Calculated properties

formula & symmetry & theory & ΔE$_{coh}$ (AFQMC − DFT) [eV atom⁻¹] \\
\hline
CdInSbTe & R3m & AFQMC on cohesion (against r2SCAN+rVV10) & -0.08 \\
MgTeO$_4$ & No. 14 & AFQMC on cohesion (against r2SCAN) & -0.06 \\
RbLiCdO2 & C2/m & AFQMC on cohesion (against r2SCAN) & 0.00 \\
Ca3AsBr3 & Pm-3m & AFQMC on cohesion (against r2SCAN) & -0.08 \\
SnBe$_2$GeP$_4$ & No. 82 & AFQMC on cohesion (against r2SCAN) & 0.06 \\
TlAsO$_2$ & No. 9 & AFQMC on cohesion (against r2SCAN) & 0.05 \\
BiAgCa & No. 186 & AFQMC on cohesion (against r2SCAN+rVV10) & -0.30 \\
Ra2HCl2F & P4/nmm & AFQMC on cohesion (against r2SCAN) & 0.03 \\
AgLi$_4$F$_5$ & No. 166 & AFQMC on cohesion (against r2SCAN) & 0.00 \\
vacancy-ordered double perovskite Cs2SnCl6 & Fm-3m & AFQMC on cohesion (against r2SCAN+rVV10) & -0.03 \\
AlInMgS$_4$ & No. 82 & AFQMC on cohesion (against r2SCAN+rVV10) & -0.05 \\
SrBaNBr & No. 160 & AFQMC on cohesion (against r2SCAN) & -0.08 \\
4H-SiC & - & AFQMC on cohesion (against r2SCAN) & 0.03 \\
LiMgAs & P4/nmm & AFQMC on cohesion (against r2SCAN+rVV10) & -0.12 \\
chalcopyrite ZnSnAs2 & I-42d & AFQMC on cohesion (against r2SCAN) & 0.03 \\
beta-TeI & C2/m & AFQMC on cohesion (against r2SCAN+rVV10) & -0.09 \\